Simulation summary

At the HSE level, Pd4CuGaP (P4/mmm) shows a formation energy per atom of -0.62 eV/atom. At the GGA-PBEsol level, Sr5Te3SSe (Cm) shows an average ε∞ of 5.873 and a static refractive index n(0) averaged over directions of 2.423.